Computed values

Task: estimate the GGA-PBEsol result for AlSc2N3 (space group P-3m1) (+3% (10-10) biaxial strain) (remark: without LO-TO splitting).
Answer: highest phonon wavenumber at q = 0 (without LO–TO splitting) 671 cm-1